the reaction Al(CH3CH(CH2)CH3)3* → Al(CH3CH(CH2)CH3)2* + CH3CH(CH2)CH3* on Al/Sc-terminated Al3Sc(111) / harmonic transition-state theory on RPBE//rev-vdW-DF2 / log10 of the backward rate constant in s⁻¹ (300 °C, per site at unit coverages) 4.2 / log10 of the reaction probability per collision from the gas (300 °C) -13.6
the reaction TiCpCl3* + Al* → TiCpCl2* + AlCl* on Al-terminated Al3Ti(110) / harmonic transition-state theory on rev-vdW-DF2 (remark: this method missed its lab check on barriers; a lower path, on which other bonds change too, may exist) / log10 of the backward rate constant in s⁻¹ (300 °C, per site at unit coverages) -1.3